DFT results

According to r2SCAN, Mg substituting for Al at the Σ3 (112)[1-10] symmetric tilt grain boundary in NiAl with the CsCl structure (one solute atom per 0.80 nm²) (remark: not checked against measurements) has an effect of solute on work of separation, per solute atom, Rice-Wang (positive = cohesion-enhancing, negative = embrittling), ground-state solute site on either fracture surface of -0.70 eV, a W_sep(segregated) − W_sep(clean), solute at the lowest-energy site on either fracture surface of -0.14 J m-2 and a ΔE_seg,surf vs substitutional site in bulk NiAl, most stable site on either fracture surface, negative if bound of -0.80 eV.

According to transition-state theory on r²SCAN+rVV10, HfCl4 adsorbed on a full inhibitor layer of trimethoxy(propyl)silane (bound by Si(nPr)(OMe)3 → SiC6H15O3* + ½ H2; 1.9 per nm²) on bare (0001) face of ruthenium (1.57 nm² cell) (remark: not checked against measurements; with estimated vibrations) has an Ea(molecular desorption, 250 °C) in the Arrhenius rate law of 0.86 eV, a log10 of the frequency factor for molecular desorption in s⁻¹ at 250 °C of 17.0, a decadic logarithm of the molecular desorption rate constant in s⁻¹ at 150 °C of 6.7, a decadic logarithm of the molecular desorption rate constant in s⁻¹ at 250 °C of 8.7 and a decadic logarithm of the molecular desorption rate constant in s⁻¹ at 350 °C of 10.0.

At the harmonic transition-state theory on RPBE//rev-vdW-DF2 level, the reaction TiCpCl2* + AlH3Cl* → TiHCpCl2* + AlH2Cl* on Al-terminated Al3Ti(110) (remark: only an estimate, as no saddle converged) shows a log10(kf/s⁻¹) at 200 °C, per site at unit coverages of 8.4, a log10(kf/s⁻¹) at 300 °C, per site at unit coverages of 9.2, a log10(kf/s⁻¹) at 400 °C, per site at unit coverages of 9.8 and a log10 kb (s⁻¹ per site, unit coverages) at 300 °C of 7.6.

At the HSE06 on r²SCAN geometries level, an O atom (bonded to 1 Ga and 2 Zn; 3.96 Å from the defect) at an O vacancy holding one H (charge +1; as H on metal; the missing O was bonded to 1 In, 1 Ga and 2 Zn; nearest metals In at 2.0 Å, Zn at 2.3 Å, Zn at 2.4 Å, Ga at 2.7 Å and Zn at 3.5 Å) in amorphous multicomponent oxide with In, Ga and Zn cations in a mole ratio of 1:1:2 (remark: such values missed their lab check; a learned potential made the glass; includes a lasting rearrangement of the glass) shows a nuclear quadrupole coupling constant C_Q of ¹⁷O of 5.06 MHz.

At the RPBE-D3//r²SCAN+rVV10 level, Sn(NMe2)4 adsorbed on hydroxylated monoclinic HfO2(-111), with 2.3 terminal OH and 2.3 bridging OH per nm² (coverage 0.76 per nm², reacted: SnC8H25N4 (with H from the surface, on Hf and O)) (remark: not checked against measurements; other products may be lower) shows a reactive chemisorption energy, gas-phase reference (negative = exothermic) of -2.28 eV.

According to rev-vdW-DF2, cleavage of hydrogen from surface-bound SiHBr, with SiBr and H both staying adsorbed, on tetragonal MoSi2(112) terminated by silicon (remark: the barrier may be too low, as DFT didn't follow the whole path) has a Si-H bond length in the transition state (breaking bond) of 1.99 Å, an abs(ν_imag) at the TS, rigid slab of 440 cm^-1, a net adsorbate charge at the transition state from Bader analysis of -0.33 e and an E_ZPE(TS) − E_ZPE(IS) of -0.06 eV.

At the scalar-relativistic Hartree-Fock level, a pair of neutral P and W atoms in vacuum (lowest electronic state found, relative to the separate atoms) (remark: not checked against measurements) shows a two-body interaction energy at 0.25 Å separation of 10305.7 eV, a two-body interaction energy at 0.3 Å separation of 6561.6 eV, a two-body interaction energy at 0.35 Å separation of 4393.7 eV, a two-body interaction energy at 0.4 Å separation of 3054.6 eV, a two-body interaction energy at 0.45 Å separation of 2167.9 eV and a two-body interaction energy at 0.5 Å separation of 1558.7 eV.

At the LAK on r²SCAN geometries level, an In atom (neighbours O at 2.09, 2.11, 2.16, 2.17 and 2.24 Å; nearest metal In at 3.06 Å; 2.25 Å from the defect) at an O vacancy (charge +1; the missing O was bonded to 4 In; nearest metals In at 2.0 Å, In at 2.3 Å, In at 2.4 Å, In at 2.8 Å and In at 4.0 Å) in In2O3 with an amorphous structure (remark: a learned potential made the glass; it may ionize in a larger cell; this form is never the stable one in HSE06) shows a spin-up minus spin-down s-electron count in the atomic PAW sphere of 0.008 electrons, an atomic p spin population (PAW sphere) of 0.015 electrons and a d component of the site-projected spin magnetisation (PAW sphere) of 0.011 electrons.

According to rev-vdW-DF2, solid Ir(C11H18P)(CO) (C11H18P has SMILES CCP(CC)CCc1cc[cH-]c1) (molecular crystal, space group Pna21, 4 formula units per primitive cell, hypothetical packing copied from the Rh analogue) has a mean r(Ir–C) of 2.223 Å, a mean r(Ir–P) of 2.237 Å, a closest intermolecular C···H contact of 2.57 Å, a closest approach of hydrogen atoms in different molecules of 2.16 Å, a closest approach of carbon atoms in different molecules of 3.36 Å and a closest intermolecular Ir···C contact of 4.22 Å.

According to rev-vdW-DF2, the surface reaction N2O_ads → N2_ads + O_ads on single-crystal Rh(111) has a N-O bond length in the transition state (breaking bond) of 1.54 Å, an abs(ν_imag) at the TS, rigid slab of 514 cm^-1, a net adsorbate charge at the transition state from Bader analysis of -0.69 e and an E_ZPE(TS) − E_ZPE(IS) of -0.05 eV.

According to HSE06-D3(BJ)//r²SCAN+rVV10, the reaction La(NMe2)2* + F* → La vacancy + LaF(NMe2)2(g) at a top La atom (originally bonded to 9 F) on LaF3 (0001) (1.33 nm² cell) (remark: not checked against measurements; a state may be metastable) has an energy cost of releasing the etch product from the surface into the gas phase of 5.48 eV.

According to rev-vdW-DF2, SiI2N(CH3)2_ad → SiIN(CH3)2_ad + I_ad on TiSi2(021) (C49 phase, Si termination, axes b > c > a) (remark: this method missed its lab check) has an activation energy from the adsorbed reactant of 0.21 eV.

According to LDA, the rutile polymorph of TiO2 ((111) film clamped to the lattice of MoO2, space group C2/c, the ideal rutile cell's axes a ≤ b, single domain at 0 K and fixed strain) (remark: the same calculation in r2SCAN+rVV10 missed its lab check; undoped rutile TiO2 comes out much too soft) has an orientationally averaged static dielectric constant of 92.0, an out-of-plane static dielectric constant of 102, a static κ along the a axis of 65.1, a static εr along b of 65.1 and a static permittivity εc of 146.

According to harmonic transition-state theory on rev-vdW-DF2, loss of one H atom from adsorbed C2H2 to the surface, forming CHC* and H*, on Si-terminated CoSi2(111) (remark: this method missed its lab check on barriers) has a log10 of the forward rate constant in s⁻¹ at 200 °C of -3.6, a log10 of the forward rate constant in s⁻¹ at 300 °C of -0.6, a log10 of the forward rate constant in s⁻¹ at 400 °C of 1.5, a log10 kb (s⁻¹ per site, unit coverages) at 300 °C of 5.7 and a reactive sticking coefficient at 300 °C (log10) of 0.0.

At the r2SCAN level, the lutetium vacancy on the Lu/Si-terminated (001) face of LuSi in the CrB structure (ideal cut) (remark: not checked against measurements; this ideal face wouldn't be stable in equilibrium) shows a hTST prefactor for jumps in the [100] direction of 8.6 THz and an imaginary frequency of the transition state for diffusion along [100] (absolute value) of 1.3 THz.

At the rev-vdW-DF2 on r²SCAN+rVV10 geometries level, one Pt atom on a free-standing 1H-MoSe2 monolayer with an Se tetravacancy, two adjacent sites vacant in both the top and bottom faces (remark: the same calculation in r2SCAN+rVV10 missed its lab check) shows a maximum binding energy over all sites, relative to the free atom (positive = bound) of 5.54 eV, an energy at the penetration transition state, referenced to the free atom of -5.40 eV, an energy of the lowest-energy site referenced to the adatom on the pristine sheet of -2.59 eV and an energy at the through-sheet saddle point with respect to an adatom on the defect-free sheet of -2.45 eV.

According to PBEsol, Pca2₁ Hf0.5Zr0.5O2 with 6.25% La on cation sites, compensated by vacancies on 1.56% of O sites ((111) film at +2% biaxial strain, one quasi-random Hf15Zr15La2O63 cell, uniform polarization reversal with oxygen crossing the cation planes, through Pbcm) (remark: not checked against measurements) has an energy barrier for polarization reversal of 145.7 meV per formula unit, a ΔE between final and initial polarization states, E_final − E_initial, with dopants kept on their original sites of -1.1 meV per formula unit and a half of the polarisation reversal 2P_s along the c-axis of 69.3 μC cm⁻².

At the r2SCAN level, an O atom (bonded to 1 In and 3 Zn at 1.95 to 2.11 Å) in amorphous In-Zn oxide (In:Zn = 1:1) (defect-free, quenched sample 3) (remark: such values missed their lab check; a learned potential made the glass) shows a nuclear quadrupole coupling constant C_Q of ¹⁷O of 2.88 MHz and an asymmetry parameter of the nuclear quadrupole interaction of 0.36.

At the r²SCAN+rVV10 level, a C atom (in C3H8HfN; bonded to 3 H and N) of the adsorbed product of the step O-H* + (O)2Hf(NEtMe)2* → (O)3Hf(NEtMe)* + HNEtMe (earlier: Hf(NEtMe)4 binds at O-H and loses NEtMe as HNEtMe, then the grafted group loses NEtMe as HNEtMe to another O-H) on hydroxylated (0001) surface of α-Al2O3 with a bridging OH density of 15.3 nm⁻² (coverage 0.73 per nm²) (remark: the product may have lower forms) shows a bond distance R(C–H) of 1.10 Å, a bond distance R(C–N) of 1.45 Å and a z coordinate relative to the highest non-hydrogen atom of the slab without adsorbate of 3.5 Å.

According to r2SCAN, an O atom (bonded to 3 Ga; 3.87 Å from the defect) at an O vacancy (charge 0; the missing O was bonded to 3 In; nearest metals In at 1.8 Å, In at 2.0 Å, In at 2.6 Å, Ga at 3.4 Å and Ga at 4.0 Å) in amorphous In-Ga-Zn oxide (In:Ga:Zn = 1:2:1) (remark: such values missed their lab check; a learned potential made the glass; includes a lasting rearrangement of the glass) has a nuclear quadrupole coupling constant C_Q of ¹⁷O of 6.01 MHz and an asymmetry parameter of the nuclear quadrupole interaction of 0.37.

According to ωB97M-V//ωB97X-D3(BJ), the gas-phase dissociation GaMe2(dmae) → GaMe2 + dmae (dmae: 2-dimethylaminoethoxo) (remark: not checked against measurements) has an energy required to break the bond at T = 0 K of 4.71 eV.

According to PBEsol, B at the Mo Σ3 (111) symmetric tilt GB with [1-10] tilt axis (bcc) (one solute atom per 0.69 nm²) (remark: the same calculation in r2SCAN missed its lab check) has an E_seg,min (from a bulk Mo interstitial site, negative if bound) of -2.78 eV.

At the r²SCAN+rVV10 with HSE06 band edges level, a Hf-on-Zn substitution in ZnTe (remark: spin-orbit coupling matters here, and is left out; less sure for a partly filled d or f shell) shows a (2+/+) thermodynamic transition level above the valence band edge of 1.00 eV, a (2+/+) thermodynamic transition level below the conduction band edge of 1.32 eV, a (+/0) thermodynamic transition level above the valence band edge of 1.59 eV and a (+/0) thermodynamic transition level below the conduction band edge of 0.74 eV.

According to ωB97M-V//ωB97X-D3(BJ), gaseous CoH(CO)4 (name: tetracarbonylhydridocobalt) has a cation energy change on optimisation from the neutral molecule's geometry of -0.84 eV.